Hf1 S2 (Fd-3m) was studied in DFT-r2SCAN (remark: doubtful), where its lattice parameter a equals 10.33 Å.
A neutral Te_S center (site 4 of 4) in S1 Te1 W1 (Cm) (24-atom cell, from the pure elements) was studied in BEEF-vdW (remark: doubtful: it includes the strain energy of another functional's geometry), where its ΔE_f equals 1.23 eV.